Simulation summary

When Li2ZrN2 (space group P-3m1) (+1.5% uniaxial strain along [11-20]) is calculated with PBEsol, the average volume per atom is 10.1 Å^3/atom.
We ran PBEsol on ordered YIn₀.₅Ga₀.₅O₃ (space group No. 187) (-1% biaxial strain in the (10-10) plane) and found that its hole effective mass (harmonic mean over directions) is 1.125 m0, its energy relative to the unstrained structure is 2.053 meV per atom and its average in-plane stress (tensile positive) is -2.325 GPa.
When L10 PdZn (+1.6% uniaxial strain along [001]) is calculated with PBEsol, the softest optical mode frequency at q = 0 (negative if unstable) is 173.8 1/cm.
We ran r2SCAN on the indium gallium aluminum antimonide In₃GaAl₂Sb₆ (space group No. 115) (+2% biaxial strain in the (001) plane) and found that its average volume per atom is 32.7 Å^3/atom.
We ran PBE+D3(BJ) on the bismuth sulfide BiS₂ (space group No. 12) (+2% biaxial strain in the (001) plane, other dimensions held) and found that its energy relative to the unstrained structure is 7.210 meV per atom and its average in-plane stress (tensile positive) is 2.456 GPa.
When rock-salt KF (+2% uniaxial strain along [001]) is calculated with r2SCAN+D3(BJ)-ATM (remark: doubtful), the hole effective mass (harmonic mean over directions) is 2.817 m0.
We ran PBE on the Mn-Co-Ni compound Mn₃Co₂Ni (space group No. 164) and found that its ΔEf is -0.02 eV/atom.
When tetragonal BiOCl (space group No. 129) is calculated with PBEsol, the electron effective mass is 0.35 m0.